According to r2SCAN meta-GGA, lithium titanium sulfide (Li4TiS4) (space group No. 121) has a volumetric mass density of 1.83 g/cm^3, a ΔE vs. competing phases of 35 meV per atom and a cohesive energy of 4.04 eV atom⁻¹. According to r2SCAN+rVV10, Zr5As2Te4 (space group No. 166) has a shear modulus μ of 34 GPa and a Young's modulus of elasticity of 85 GPa. According to HSE06 hybrid DFT, BeGaPSe (space group No. 160) has a theoretical Eg (direct) of 3.40 eV and a theoretical band gap in the presence of spin-orbit coupling of 2.29 eV. According to r2SCAN+U, strontium cobalt vanadium oxide (SrCo2V2O8) (space group No. 110) has an incompressibility of 94 GPa. According to r2SCAN meta-GGA, the (100) surface of zircon-type ScPO4 (space group I41/amd) has a valence band maximum below the vacuum level of 7.93 eV. According to r2SCAN meta-GGA, the (001) face of Co-Pt compound Co4Pt3 (space group No. 139) has an E_surf of 1.60 J/m^2. According to r2SCAN meta-GGA, K2Li3GaO4 (space group Ibam) has a formation energy of -1.94 eV atom⁻¹. According to HSE06 hybrid DFT, strontium cobalt oxide (Sr3Co2O6) (space group No. 167) has a theoretical Eg (direct) of 2.74 eV, a volumetric mass density of 5.73 g/cm^3 and a ΔE vs. competing phases of -4 meV per atom. According to HSE06 hybrid DFT, silver magnesium fluoride (AgMgF3) (space group No. 167) has a theoretical Eg (direct) of 4.70 eV. According to r2SCAN meta-GGA, the (100) surface of NiRh6Ga5 (space group Immm) has an E_surf of 1.69 J/m^2. At the HSE06 hybrid DFT level, lithium indium fluoride (Li4InF7) (space group No. 2) shows a theoretical band gap of 7.57 eV. According to r2SCAN meta-GGA, yttrium nickel arsenide (Y3Ni4As4) (space group No. 71) has an incompressibility of 125 GPa. Experimentally, Cu2ZnSiTe4 (stannite, I-42m) has a band gap of 1.47 eV (300 K, direct). According to HSE06 hybrid DFT, kesterite Cu2ZnSiTe4 has a theoretical Eg (direct) of 1.45 eV. According to r2SCAN meta-GGA, the (113) face of Mn-Ni compound MnNi2 (space group No. 123) has a vacuum work function of 4.67 eV. According to r2SCAN meta-GGA, the (112) surface of FePd5As (space group P4/mmm) has an E_surf of 1.36 J/m^2. According to GW (G₀W₀@HSE06), calcium tantalum oxide (Ca2Ta2O7) (space group No. 63) has a theoretical band gap of 5.36 eV.